Calculated properties

Cu₃TaTe₂S₂ in Cmm2 by HSEsol -> electronic permittivity 6.59, lowest optical vibration at Γ 68 cm⁻¹, highest vibration at Γ, with the longitudinal shift 429 cm⁻¹
Ruddlesden–Popper Ba₃Sn₂O₇ by r2SCAN+rVV10 -> formation energy -2.64 eV/atom
CdBeTe2 in I-42d by Boltzmann equation in r2SCAN -> share of the lattice thermal conductivity that is tunnelling between modes at 300 K by the Boltzmann equation in r2SCAN 1.50 %, ratio of the best direction's lattice thermal conductivity to the worst's at 300 K by the Boltzmann equation in r2SCAN 1.15, lattice thermal conductivity in its worst direction at 300 K by the Boltzmann equation in r2SCAN 5.84 W/(m K), mean width of the phonons, as a share of their frequency, at 300 K by the Boltzmann equation in r2SCAN 0.84 %, mean lattice thermal conductivity at 300 K by the Boltzmann equation in r2SCAN 6.44 W/(m K)
HgCdSeS in R3m, (01-18) surface by r²SCAN -> surface energy 0.29 J/m2
Sr₂Ru₃O₈ in C2/m, (3 1 1̄) facet by r²SCAN -> surface energy 0.93 J/m2
spinel ZnSc₂O₄ by r²SCAN -> formation energy -3.19 eV/atom
Zr₃Ni₄As₄ in Pm by r²SCAN -> shear modulus 67 GPa, Young's modulus 175 GPa
CsPO₃ (cesium metaphosphate) in P2₁/c by AMSET without the carriers' screening of phonons (r2SCAN's bands fitted to HSE06's, with spin-orbit coupling) -> mobility of electrons at 900 K by AMSET 4 cm²/(V s), peak power factor with electrons at 900 K by AMSET 1.4 μW/(cm K²), Seebeck coefficient with 10¹⁹ electrons per cm³ at 900 K by AMSET -337 μV/K, peak figure of merit with electrons at 900 K for an assumed lattice 0.12, mobility of electrons at 900 K by AMSET along the second-best axis 4 cm²/(V s), rate at which polar phonons scatter electrons in the pure crystal at 900 K 887.8 per ps
niningerite (magnesium sulfide) by r2SCAN with independent particles and HSE06's gap -> Abbe number 24.3, spread of the onset of absorption between polarisations 0.00 eV, electronic permittivity by independent particles 5.05, limiting solar efficiency of a film 500 nm thick 0.0 %, absorption coefficient at 589 nm 0.00 per μm; vs measured: electronic permittivity = 5.1 (rock salt)
Sr₂Au₃Bi in P2₁/m by r²SCAN -> mean ε2 of the transitions between bands from 800 to 2500 nm 21.6, mean absorption of a small sphere in water from 700 to 1350 nm 6.6 μm² per μm³, mean absorption of a small sphere in water from 400 to 700 nm 17.4 μm² per μm³
Sr4PtCu3 in Pmm2 by r2SCAN, from the optical spectrum -> plasma energy of the free electrons 3.56 eV
Ag₂HgSiTe₂Se₂ in C2 by r2SCANh (remark: without LO-TO splitting) -> highest zone-center phonon frequency 394 cm-1